DFT results

GGA-PBEsol predicts that HfNbRh6 [P4/mmm, tetragonal] has a density of states within about 0.2 eV of the Fermi energy of 0.649 states/eV per atom, a polycrystalline shear modulus in the Voigt-Reuss-Hill approximation of 148.2 GPa, a VRH Young's modulus of 374.5 GPa, a C11 of 484.6 GPa, a C12 of 113.9 GPa and a C13 of 193.2 GPa.

GGA-PBEsol predicts that ordered In0.2Ga0.8As0.6Sb0.4 [R3m, rhombohedral] has a density of states within about 0.2 eV of the Fermi energy of 0.031 states/eV per atom, a polycrystalline shear modulus in the Voigt-Reuss-Hill approximation of 32.39 GPa, a VRH Young's modulus of 81.87 GPa, a C11 of 104.5 GPa, a C12 of 36.87 GPa and a C13 of 30.19 GPa.

r²SCAN gives TiMo2CN2 [P3m1, trigonal] (remark: doubtful: the cells may be in different spin or electronic states, so their differences needn't come from the stated change) a density of states within about 0.2 eV of the Fermi energy of 0.240 states/eV per atom.

SCAN gives Au3AsSe4 [P-43m, cubic] a density of states within about 0.2 eV of the Fermi energy of 0.480 states/eV per atom.